- rhombohedral Bi2PbSnO6 [R-3]: SevenNet-l3i5 (machine-learned potential) bulk modulus B_0 62 GPa
- tetragonal PbHfO2S [P4/mmm], under an applied pressure of 3 GPa: PET-MAD-S 1.6 (machine-learned potential) volume 17.0 Å3/atom